DFT results

According to RPBE//rev-vdW-DF2, adsorbed Rh(cyclo-C(CH$_{2}$)CHCHCHCH) on the (100) facet of rhodium (remark: the same calculation in rev-vdW-DF2 missed its lab check; an adsorbate's ring lies on the surface, and has nearly left its metal) has a formation energy referenced to solid Rh and gas-phase CH$_{4}$ and H$_{2}$ of 6.87 eV.